First-principles data

| Compound | System | Theory | Remark | Result |
|---|---|---|---|---|
| gas-phase dissociation CH2=CHCN → C2H3 + CN | parent molecule: acrylonitrile | B2GP-PLYP-D3(BJ)//ωB97X-D3(BJ) | not checked against measurements | ΔE_diss(0 K) 5.83 eV |
| cleavage of the AlH2–CF3 bond in gas-phase AlH2(CF3) | - | ωB97M-V//ωB97X-D3(BJ) | not checked against measurements | ΔE_diss(0 K) 3.52 eV |
| gas-phase reaction SiMe3(NC4H8) + HF → SiMe2F(NC4H8) + CH4 | NC4H8: pyrrolidino | CCSD(T)//PBE0-D3(BJ) | - | reaction enthalpy ΔH_r at T = 298 K -162.0 kJ/mol |
| elemental silicon | Os interstitial (Os_i), charge -1, spin 1/2, about D2d symmetry, nucleus: Si with 4 Si at 2.30 to 2.39 Å and 1 Os at 2.46 Å, 2.46 Å from the atom with the most spin, mean of 4 alike | HSE06 | the isotropic part lacks core polarization | Si-29 contact hyperfine constant -12.0 MHz; ²⁹Si anisotropic hyperfine parameter b (with A∥ = a + 2b) -9.79 MHz |